α-cristobalite SiO2(101) with 4.9 single silanols per nm², reaction O-BiCl2* + Sb(SiMe3)3 → O-BiCl(Sb(SiMe3)2)* + SiMe3Cl (ligand swap with a co-reactant; following O-H* + BiCl3 → O-BiCl2* + HCl; the grafted Bi is bonded to one O of the surface), 1.63 nm² cell by RPBE//r2SCAN+rVV10 (remark: not checked against measurements) → pre-reaction adsorption energy, negative when bound 0.37 eV, reaction energy ΔE, separated reactants → separated products -0.35 eV, energy of reaction from isolated reactants to adsorbed products, before any product desorbs 0.03 eV, ΔE_des of the gaseous product -0.38 eV